Calculated properties

Task: estimate the ωB97M-V//r2SCAN+rVV10 result for CO on fluorinated hexagonal La2O3(0001) exposing 15.0 F per 100 Å² (coverage 0.83 per nm², intact) (remark: not checked against measurements; one of several forms of this termination; the surface is metastable, as it has a lower form).
Answer: binding energy to the surface (negative if bound) -0.34 eV

Q: What does rev-vdW-DF2 give for Ni(CH2CHCH2)2 adsorbed on Ni-terminated δ-Ni2Si(100) (axes b < a < c) precovered with 6.7 CH3 per nm² (1.05 nm² cell) (remark: this method missed its lab check on clean surfaces)?
A: The ΔE_ads (negative for stable adsorption) is -0.49 eV.

Q: What does r2SCAN+rVV10//rev-vdW-DF2 give for chd adsorbed on Mo(110) precovered with 2.3 (Cp) per nm² (1.75 nm² cell, chd: 1,3-cyclohexadiene) (remark: the same calculation in rev-vdW-DF2 missed its lab check on clean surfaces)?
A: The ΔE_ads (negative for stable adsorption) is -2.49 eV.

Task: estimate the vdW-DF2 result for (dimethylamino)trimethylsilane (DMATMS) adsorbed on the bare TiC(100) surface (coverage 0.82 per nm², intact) (remark: the same calculation in r2SCAN+rVV10 missed its lab check).
Answer: binding energy to the surface (negative if bound) -0.72 eV

Task: estimate the HSE06-D3//r2SCAN+rVV10 result for CF4 on aminated monoclinic HfO2(001) bearing 3.8 nm⁻² bridging NH2 and 3.8 nm⁻² bridging OH (coverage 0.95 per nm², intact) (remark: not checked against measurements; the surface is metastable, as it has a lower form).
Answer: binding energy to the surface (negative if bound) -0.22 eV

Q: What does HSE06-D3//r2SCAN+rVV10 give for octafluorocyclobutane adsorbed on Ge(100)-(2×1), with one OH and one H on each dimer, and every OH on the same side of the row (coverage 0.78 per nm², intact) (remark: not checked against measurements)?
A: The binding energy to the surface (negative if bound) is -0.30 eV.

Q: What does rev-vdW-DF2 give for SiH3CH3 adsorbed on the Si-terminated (111) face of NiSi2 after preadsorption of 1.7 PF3 species per nm² (1.15 nm² cell) (remark: this method missed its lab check on clean surfaces)?
A: The ΔE_ads (negative for stable adsorption) is -0.33 eV and the change in adsorbate binding energy from the clean surface (positive = weakened, negative = strengthened) is -0.05 eV.

Task: estimate the optB88-vdW//rev-vdW-DF2 result for AlH3(N(CH3)3)/Pt(111) (remark: the same calculation in rev-vdW-DF2 missed its lab check).
Answer: ΔE_ads (negative for stable adsorption) -0.58 eV and formation energy referenced to solid Al and gas-phase CH4, NH3 and H2 1.80 eV

Q: What does r2SCAN+rVV10//rev-vdW-DF2 give for Al(EtCp) adsorbed on Al/Ru-terminated RuAl(110) (remark: the same calculation in rev-vdW-DF2 missed its lab check; the slab's lower magnetic state isn't used)?
A: The ΔE_ads (negative for stable adsorption) is -3.75 eV and the formation energy referenced to solid Al and gas-phase CH4 and H2 is 5.29 eV.

Q: What does RPBE//rev-vdW-DF2 give for N2 adsorbed on Ru(0001) precovered with 2.9 PF3 per nm² (1.02 nm² cell) (remark: the same calculation in rev-vdW-DF2 missed its lab check on clean surfaces)?
A: The ΔE_ads (negative for stable adsorption) is -0.29 eV and the change in adsorbate binding energy from the clean surface (positive = weakened, negative = strengthened) is 0.02 eV.

Task: estimate the rev-vdW-DF2 result for TaBr5 adsorbed on Si-terminated TaSi2(10-12) precovered with 17.7 Ta per nm² (1.53 nm² cell) (remark: this method missed its lab check on clean surfaces; the surface itself rearranges; an adsorbed state may be short-lived; it may split as it lands; the layer has a lower arrangement that the search missed).
Answer: ΔE_ads (negative for stable adsorption) -6.51 eV

Q: What does rev-vdW-DF2 give for Si2H6 adsorbed on Ru/Si-terminated CsCl-type RuSi(110) precovered with 3.1 PF3 per nm² (0.97 nm² cell) (remark: this method missed its lab check on clean surfaces; an adsorbate has partly split; it may split as it lands)?
A: The ΔE_ads (negative for stable adsorption) is -2.21 eV and the change in adsorbate binding energy from the clean surface (positive = weakened, negative = strengthened) is 0.63 eV.